DFT results

Task: estimate the r²SCAN result for the (110) surface of BaZn2 (C2/c) (ending in Ba over Zn).
Answer: displacement of surface barium atoms away from the middle of the slab 0.12 Å

Task: estimate the r²SCAN result for the (110) surface of Ba5Nb2O9(O2) (C2/c) (ending in half a plane of Ba4O2 over O).
Answer: displacement of surface barium atoms away from the middle of the slab -0.26 Å and displacement of surface oxygen atoms away from the middle of the slab -0.17 Å

Q: What does r²SCAN give for CaAl2Ge2O8 (10-11) (P-3) (terminated by O over Al)?
A: The displacement of surface oxygen atoms away from the middle of the slab is -0.16 Å.

Q: What does r²SCAN give for Ag2Cr2O7 (10-1) (P-1) (terminated by O (out of CrO) over O, O, Cr (out of CrO) and CrO)?
A: The displacement of surface oxygen atoms away from the middle of the slab is 0.04 Å.

Q: What does r²SCAN+rVV10 give for MgIn2SnAs4 (101) (I-42m) (terminated by half a plane of Mg over As)?
A: The displacement of surface magnesium atoms away from the middle of the slab is -0.88 Å.

Q: What does r²SCAN give for Eu3Ag2 (310) (P4/mbm) (terminated by Ag over 2 Eu)?
A: The displacement of surface silver atoms away from the middle of the slab is -0.29 Å.

Task: estimate the r²SCAN+U result for the (110) surface of MgFe2O4 (Imma) (ending in half a plane of Fe over MgFeO4).
Answer: displacement of surface iron atoms away from the middle of the slab -0.78 Å

Q: What does r²SCAN give for cubic perovskite LaAlO3 (100) (terminated by half a plane of LaO over AlO2)?
A: The displacement of surface lanthanum atoms away from the middle of the slab is -0.21 Å and the displacement of surface oxygen atoms away from the middle of the slab is 0.04 Å.